## a-InGaZnO$_{4}$ (low density, 5.24 g/cc), O atom (neighbours Ga at 1.90 Å (which has 4 O), Ga at 1.95 Å (4 O), Zn at 2.11 Å (4 O), In at 2.27 Å (6 O)), defect-free, quenched sample 6, 1 eV broadening, energy scale calibrated to ZnO's measured peak
LAK with a full core hole on r²SCAN geometries results
remark: not checked against measurements; a learned potential made the glass
peak cross-section of the O K-edge absorption (the only peak): 1.38 Mb

## O-vacancy–2H complex near the interface of a HfSiO$_{4}$ overlayer on Si(001), 0.4 Å into the amorphous HfSiO4 from interface 1, the upper (001) face of Si against HfSiO4
HISS results
remark: one site in one model; shallow levels aren't counted; the passivant doesn't stay bonded at the defect; its depth differs with its charge
stable charge with the Fermi level at the VBM of Si: 2 e
stable charge with the Fermi level at the CBM of Si: 0.00 e

## Si$_{0.5}$Ge$_{0.5}$(100) with OH and H coadsorbed at the Si and Ge sites, respectively, of every dimer, on alternate sides of the row, Hf atom (bonded to 4 N, and to O of the surface) of intact adsorbed Hf(NMe2)4, coverage 0.82 per nm²
r²SCAN+rVV10 results
remark: one random arrangement of the alloy; at best metastable, as a reacted form is lower
shortest bond length Hf-N: 2.02 Å
longest bond length Hf-N: 2.30 Å
bond length Hf-O (to the surface): 2.19 Å
height above the adsorbate-free surface's top heavy atom: 2.1 Å

## the aqueous conversion of [Zr(C8H4O4)(OH)2(H2O)3] (capped octahedral, singlet, ligand bound by 2 carboxyl O) to [Zr(C8H5O4)(OH)3(H2O)2] (octahedral, singlet, ligand bound by 1 carboxyl O, protonated at carboxyl O), balanced by liquid water; ligand, in any protonation state: phthalate
ωB97M-V/SMD//B3LYP-D4 with no outer waters results
remark: not checked against measurements
standard Gibbs energy change at 25 °C: 8.5 kJ/mol

## hexagonal titanium diboride (TiB$_{2}$) (P6/mmm, hexagonal), fluorine hopping between interstitial positions, in the slowest direction, along [001]
r²SCAN + harmonic transition-state theory results
remark: not checked against measurements; most of the impurity would be trapped at vacancies, so a measured diffusivity would be lower
log10 of the diffusivity in m²/s (100 °C): -37.5
log10 of the diffusivity in m²/s (400 °C): -23.3
log10 of the diffusivity in m²/s (800 °C): -16.7
activation energy of diffusion (Arrhenius slope at 400 °C): 2.35 eV
log10 of the diffusion prefactor D0 in m²/s (400 °C): -5.7

## P2O5-SiO2 glass with an atomic ratio Si:P of 8:1 (model composition Si$_{32}$P$_{4}$O$_{74}$), reaction Si-O + H2S → Si-SH + H-O of one molecule with one Si-O bond, at one 1.62 Å bond picked for a low transition state, with the attacked Si bonded to 4 O, and the leaving O to 2 Si at an angle of 132° to the bond
PBE0-D3(BJ) on r²SCAN+rVV10 geometries results
remark: barely checked against measurements; the glass is a bond-switching model; probably about 0.2 eV too low, to judge by coupled cluster on molecules
transition-state energy (relative to the free gas and the empty glass): 1.20 eV
activation barrier (from the molecule's lowest state beside the bond): 1.42 eV

## bixbyite indium oxide (Ia-3, cubic), zinc–gallium complex (ZnIn–GaIn), charge -1, on the In site with 6 O at 2.18 Å and the In site with 6 O at 2.13 to 2.23 Å, atom: Ga with 6 O at 1.99 to 2.10 Å, part of the defect
DFT-r2SCAN results
Bader charge of Ga (ground state): 1.96 e

## a-In-Ga-O (cation ratio In:Ga = 1:2), O atom (bonded to 3 In; 3.90 Å from the defect) at interstitial H (charge +1; as a hydroxyl; nearest metals Ga at 2.4 Å, Ga at 2.5 Å, In at 2.6 Å, Ga at 2.9 Å and In at 3.3 Å)
LAK on r²SCAN geometries results
remark: such values missed their lab check; a learned potential made the glass; includes a lasting rearrangement of the glass
quadrupole coupling C_Q of ¹⁷O: 5.16 MHz

## the reactant complex of the gas-phase ligand exchange TiH2I2 + AlH3 → TiH3I + AlH2I, singlet
ωB97X-D3(BJ) results
entropy at 298 K and 1 bar relative to the separated reactants: -157.8 J/(mol K)
Ti-Al distance (additional bond between the two reactants): 2.45 Å
Ti-Al Mayer bond order (additional bond between the two reactants): 0.65
Ti-H distance (additional bond between the two reactants): 1.92 Å
Ti-H Mayer bond order (additional bond between the two reactants): 0.35
H-Al distance (additional bond between the two reactants): 1.66 Å

## CH$_{2}$C(ads) on Ti$_{5}$Si$_{3}$(0001) with Si/Ti termination
r²SCAN+rVV10//rev-vdW-DF2 results
remark: the same calculation in rev-vdW-DF2 missed its lab check; run without spin, with rev-vdW-DF2's change with spin added; the program warned about an electronic state; an adsorbed atom has sunk below the surface
formation energy (against CH4(g) and H2(g)): 1.30 eV

## α-cristobalite SiO$_{2}$(101) at a hydroxyl coverage of 4.9 nm⁻² (one OH per silanol Si), reaction O-H* + BEt3 → O-BEt2* + C2H6 (first ligand exchange), 1.63 nm² cell
r²SCAN+rVV10 results
highest occupied level of the slab (after the step, with any gaseous product gone, relative to vacuum): -6.91 eV
lowest unoccupied level of the slab (after the step, with any gaseous product gone, relative to vacuum): -1.41 eV
change in the cell's outward dipole (after the step, with any gaseous product gone, from the surface before the step): 0.14 e Å

## amorphous In-Ga-Zn oxide (In:Ga:Zn = 1:1:2), Zn atom (bonded to 4 O; 2.91 Å from the defect) at interstitial H (charge -1; as a hydroxyl; nearest metals Ga at 2.3 Å, Ga at 2.4 Å, In at 2.8 Å, In at 2.8 Å and Zn at 2.9 Å)
LAK on r²SCAN geometries results
remark: such values missed their lab check; a learned potential made the glass; it may ionize in a larger cell; metals trap two of the electrons, and in HSE06 such forms are almost never as stable as charge +1; includes a lasting rearrangement of the glass
quadrupole coupling C_Q of ⁶⁷Zn: -22.8 MHz